Crystal; Space group; Case; Functional; Remark; Result; experiment
CuAlO2; R-3m; -; WC; -; "strong-absorption onset (α = 10 μm⁻¹) 2.633 eV; reflectance at 589 nm 19.79 %; refractive index at 589 nm 2.563; absorption index k at 589 nm 0.295; refractive index at 193 nm 1.875; absorption index k at 193 nm 0.806"; -
cubic Sr3GeO5; P-43m, #215; -; PBEsol; -; "lowest q = 0 optical phonon frequency ν_opt (minus sign if imaginary) 95.36 cm-1; mean κ_lat (T = 300 K) 3.186 W/(m·K); mean κ_lat of the monoisotopic crystal at room temperature 3.192 W/(m·K)"; -
tetragonal LaCoAl5; P4/mmm, #123; -; optB88-vdW; -; average volume per atom 19 Å3/atom; -
cubic Sc4PSe3; Pm-3m, #221; +1% biaxial strain in the (111) plane; r2SCAN; doubtful; N(E) within ~0.2 eV of EF 0.488 states/eV per atom; -
tetragonal MnV3P2; I4mm, #107; -; PET-OMat-S (machine-learned potential); -; enthalpy of formation -0.6 eV atom⁻¹; -
Ta6AgPd3; Amm2; -; r2SCAN; -; lowest q = 0 optical phonon frequency ν_opt (minus sign if imaginary) 63.97 cm-1; -
tetragonal ordered ZnSn0.5Si0.5As2; I-42m, #121; at 0.5 GPa; HISS; -; theoretical smallest direct gap 1.189 eV; -
tetragonal In2NAs; P-4m2, #115; -2.4% biaxial strain in the (001) plane; HSE06; -; theoretical band gap 0.0 eV; -
Pb4Hg2SnTe7; R3m; -; PBEsol; -; average volume per atom 31 Å3/atom; -
tetragonal TaPdGe2; P4/nmm, #129; -; HSE06; -; theoretical band gap 0.0 eV; -
tetragonal V3Te2; I4/mmm, #139; -; LDA; -; enthalpy of formation -0.2 eV atom⁻¹; -
rhombohedral HfSH2; R-3m, #166; -; rVV10; -; enthalpy of formation -0.9 eV atom⁻¹; -
tetragonal CaMnSn; P4/nmm, #129; on the lattice of CaRhSn; r2SCAN; -; "⟨dNN⟩ 2.874 Å; ⟨d⟩ from the Mn site to its 4 NNs 2.743 Å"; -
tetragonal ZrTaSi; P4/nmm, #129; -; optB88-vdW; -; theoretical band gap 0.0 eV; -
rhombohedral tellurium trioxide; R-3c, #167; -1.5% biaxial strain in the (11-20) plane; evGW0@PBEsol; -; theoretical smallest direct gap 3.657 eV; -
cubic HfZrMoIr; F-43m, #216; -; PET-OMat-S (machine-learned potential); -; "shear modulus (VRH average) 71.94 GPa; Young's modulus E in the Hill approximation 190.9 GPa; elastic tensor component C11 311.3 GPa; elastic tensor component C12 120.3 GPa; elastic tensor component C44 59.44 GPa; Poisson's ratio (Hill) 0.327"; -
triclinic AgCdVSO3; P1, #1; on the lattice of AgZnVSO3; LDA; -; theoretical smallest direct gap 1.407 eV; -
tetragonal Ta2Ag; I4/mmm, #139; -; LAK; -; "N(E) within ~0.2 eV of EF 0.576 states/eV per atom; Fermi-surface average of vF 5.540 10⁵ m/s"; -
zinc-blende cadmium selenide; F-43m, #216; +1% biaxial strain in the (110) plane; HSE06; -; "theoretical smallest direct gap 1.421 eV; strain energy 1.295 meV per atom; average in-plane stress (tensile positive) 0.800 GPa"; unstrained CdSe (zincblende, F-43m): band gap 1.7 eV (300 K)
orthorhombic GeAsSe; Pnna, #52; +1.5% biaxial strain in the (001) plane; rVV10; -; lowest q = 0 optical phonon frequency ν_opt (minus sign if imaginary) 26.06 cm-1; -
rhombohedral Hf2NiGa3; R-3m, #166; -; HSE06; -; "N(E) within ~0.2 eV of EF 0.526 states/eV per atom; shear modulus (VRH average) 81.71 GPa; Young's modulus E in the Hill approximation 205.4 GPa; elastic tensor component C11 246.8 GPa; elastic tensor component C12 77.22 GPa; elastic tensor component C13 85.14 GPa"; -
monoclinic SnSe2O6; P21/c, #14; -1.2% biaxial strain in the (100) plane; HSE06; -; "theoretical smallest direct gap 5.291 eV; strain energy 0.773 meV per atom; average in-plane stress (tensile positive) -0.648 GPa"; -
trigonal Al3NP2; P3m1, #156; -; PET-OMat-S+D3(BJ) (machine-learned potential); -; "shear modulus (VRH average) 47.04 GPa; Young's modulus E in the Hill approximation 122.2 GPa; elastic tensor component C11 158.7 GPa; elastic tensor component C12 59.84 GPa; elastic tensor component C13 63.77 GPa; elastic tensor component C33 230.6 GPa"; -
cubic NbRh3; Pm-3m, #221; -3% biaxial strain in the (111) plane; HSE06; -; "N(E) within ~0.2 eV of EF 0.349 states/eV per atom; Fermi-surface average of vF 7.193 10⁵ m/s; strain energy 57.24 meV per atom; average in-plane stress (tensile positive) -22.88 GPa"; -
Hf2CSi; P63/mmc; -; HSE06; -; compression modulus 172 GPa; -
orthorhombic Mn2FeCo; Pmm2, #25; at 4 GPa; HSE06; -; theoretical band gap 0.0 eV; -
tetragonal LaCoZnGa2; I-4m2, #119; -; HSE06; -; theoretical band gap 0.0 eV; -
orthorhombic HfPbO4; Pmmm, #47; -; DSH; -; theoretical band gap 2.6 eV; -
Mg7S2Se2Te3; C2/m; -; HSE06; -; theoretical band gap 1.0 eV; -
Ba2MgAu; P4/mmm; -; PET-MAD-S 1.6 (machine-learned potential); -; lowest q = 0 optical phonon frequency ν_opt (minus sign if imaginary) 56.02 cm-1; -
orthorhombic AuSb; Cmcm, #63; -; PET-MAD-S 1.6 (machine-learned potential); -; average volume per atom 25 Å3/atom; -
RbSrCaO6I; R3; -; PBEsol+D3(BJ); -; theoretical band gap 2.7 eV; -